DFT results

Task: estimate the HSE06 result for vanadium at an interstitial site in zincblende Si0.5Ge0.5 (No. 216) (an ordered alloy, charge +2, spin 3/2, about Td symmetry, nucleus: Ge with 4 Si at 2.40 to 2.46 Å and 1 V at 2.82 Å, 2.82 Å from the atom with the most spin, mean of 6 alike) (remark: the isotropic part lacks core polarization).
Answer: ⁷³Ge A-tensor principal component with the smallest absolute value 0.66 MHz, ⁷³Ge A-tensor principal component (second largest in magnitude) 1.50 MHz and largest-magnitude principal value of the ⁷³Ge hyperfine tensor -2.69 MHz

Q: What does HSE06 give for a pair made of Si on the Ge site and Ga on the Ge site in argutite (germanium(IV) oxide) (charge +1, spin 1, about Cs symmetry, nucleus: Ge with 6 O at 1.82 to 1.98 Å, 1.98 Å from the atom with the most spin) (remark: the isotropic part lacks core polarization)?
A: The ⁷³Ge A-tensor principal component with the smallest absolute value is 3.39 MHz, the ⁷³Ge A-tensor principal component (second largest in magnitude) is 3.59 MHz and the largest-magnitude principal value of the ⁷³Ge hyperfine tensor is 3.88 MHz.

Task: estimate the HSE06 result for H at an interstitial site in germanium (Ge) (at the measured lattice, charge 0, spin 1/2, about D3d symmetry, nucleus: Ge with 4 Ge at 2.45 Å, 9.24 Å from the atom with the most spin, mean of 6 alike) (remark: this charge is never the stable one; probably depends on the cell's size; the isotropic part lacks core polarization).
Answer: ⁷³Ge A-tensor principal component with the smallest absolute value -3.16 MHz, ⁷³Ge A-tensor principal component (second largest in magnitude) -3.19 MHz and largest-magnitude principal value of the ⁷³Ge hyperfine tensor -3.24 MHz